DFT results

According to GW (G0W0@HSE06), NaHS in Pmc21 has a median optical transition energy of 10.54 eV. According to LDA, monoclinic Ga$_2$Al$_2$BP$_5$ in Cm, #8 has a median optical transition energy of 4.570 eV and an enthalpy of mixing ΔH$_{mix}$ from the Cm end members Ga$_2$Al$_3$P$_5$ and Ga$_2$B$_3$P$_5$ of 56.34 meV atom⁻¹. According to HSE06, orthorhombic CaAg$_2$SiS$_4$ in I222, #23 has a median optical transition energy of 6.673 eV. According to HLE17, a $\mathrm{Ga_{Al}}$ center (site 2 of 2) in orthorhombic BaAl$_4$O$_7$ in Pmn2$_1$, #31 (12.5% Ga) has a median optical transition energy of 12.67 eV. According to LDA, arsenopyrite-type RhP$_2$ in P2$_1$/c, #14 has a median optical transition energy of 3.319 eV. At the r2SCAN level, rhombohedral TlLaIn$_2$Cl$_6$ in R3, #146 (remark: doubtful: it relaxed to a cell whose proportions differ from the given one's by over 8%) shows a median optical transition energy of 6.655 eV. At the r²SCAN+D3(BJ) level, SiSbTe3 in R-3 shows a median optical transition energy of 2.682 eV. According to HSE06, NaMg2InSe4 in Ama2 has a median optical transition energy of 6.741 eV. At the PBEsol level, orthorhombic Sn$_2$Pb$_3$STe$_4$ in Imm2, #44 shows a median optical transition energy of 1.685 eV. According to evGW0@r²SCAN, triclinic YCuMo$_2$O$_8$ in P$\bar{1}$, #2 has a median optical transition energy of 6.196 eV. According to LAK, orthorhombic TeSeO$_4$ in Pmc2$_1$, #26 has a median optical transition energy of 7.397 eV. According to HSE06, orthorhombic ZnAg$_2$SiS$_4$ in Fmm2, #42 has a median optical transition energy of 7.410 eV. At the r²SCAN+rVV10 level, tetragonal LaBiO$_2$I$_2$ in P4mm, #99 shows a median optical transition energy of 5.785 eV. At the SCAN+rVV10 level, tetragonal Ga$_3$NP$_2$ in I$\bar{4}$m2, #119 shows a median optical transition energy of 5.149 eV. According to r²SCAN+D3(BJ), monoclinic Zn$_4$Sb$_3$PI$_4$ in Cm, #8 has a median optical transition energy of 4.530 eV. At the HSE06+BSE level, monoclinic ordered SrTe$_{1.5}$Se$_{1.5}$ in Cm, #8 shows a median optical transition energy of 3.580 eV. At the PBEsol level, ilmenite CdTiO$_3$ in R$\bar{3}$, #148 shows a median optical transition energy of 6.051 eV. According to PBEsol, Bi3ScO6 in R-3 has a median optical transition energy of 5.474 eV. According to PBEsol+D3(BJ), orthorhombic CsH$_2$I in Pmmn, #59 has a median optical transition energy of 7.245 eV. At the TPSSh level, monoclinic In$_2$AlPSb$_2$ in Pm, #6 shows a median optical transition energy of 4.001 eV. At the LAK level, tetragonal B$_2$AsP in P$\bar{4}$m2, #115 shows a median optical transition energy of 6.442 eV and an enthalpy of mixing ΔH$_{mix}$ from the F$\bar{4}$3m end members BP and BAs of 19.99 meV atom⁻¹. At the SCAN+rVV10 level, rhombohedral Mg$_2$SbAsSe$_6$ in R3, #146 shows a median optical transition energy of 4.519 eV. At the HSE06 level, RbNa5As2 in P3m1 shows a median optical transition energy of 3.163 eV. At the PBEsol level, monoclinic ordered Sn$_2$HgSe$_{1.5}$Te$_{1.5}$ in Pm, #6 shows a median optical transition energy of 1.681 eV. According to r²SCAN+rVV10, rhombohedral MgAsSe$_3$ in R$\bar{3}$, #148 has a median optical transition energy of 4.882 eV. According to PBEsol, monoclinic Cd$_2$Ta$_2$O$_7$ in C2/m, #12 has a median optical transition energy of 7.710 eV. At the HLE16 level, monoclinic Ga$_4$C$_3$ in C2/m, #12 shows a median optical transition energy of 4.942 eV. According to HSE06, rhombohedral Ge$_6$AsNO$_8$F$_6$ in R3, #146 has a median optical transition energy of 8.312 eV. According to HLE17, tetragonal Cd$_2$TiO$_4$ in P4$_3$22, #95 has a median optical transition energy of 5.972 eV. At the r2SCAN level, triclinic Na$_2$Li$_2$HfO$_4$ in P$\bar{1}$, #2 shows a median optical transition energy of 9.336 eV. At the rev-vdW-DF2 level, monoclinic ordered Sn$_{0.5}$Si$_{0.5}$STe in P2$_1$, #4 shows a median optical transition energy of 3.696 eV and an enthalpy of mixing ΔH$_{mix}$ from the P21/c end members SiSTe and SnSTe of 0.890 meV atom⁻¹. At the PBEsol level, orthorhombic Ca$_2$CdAsSb in Cmc2$_1$, #36 shows a median optical transition energy of 2.961 eV.